{"formula": "Ga₂In₈AsP₃Sb₆", "sg": "No. 6", "xc": "PET-MAD-S 1.6 (machine-learned potential)", "V/N [A^3/atom]": 30}
{"formula": "Ca₂Zr₃O₈", "sg": "No. 12", "xc": "r2SCAN meta-GGA", "ΔE_f [eV atom⁻¹]": -3.6}
{"formula": "Hf₄Zr₃C₃N₄", "sg": "No. 8", "xc": "r2SCAN meta-GGA", "density of electronic states g(E) within roughly 0.4 eV on either side of the Fermi level [states/eV per atom]": 0.234}
{"formula": "Au₃InSb₂", "sg": "No. 139", "case": "(100)-oriented surface, 7.9 Å film", "xc": "BEEF-vdW", "remark": "doubtful", "density of electronic states g(E) within roughly 0.2 eV on either side of the Fermi level [states/eV per atom]": 0.594}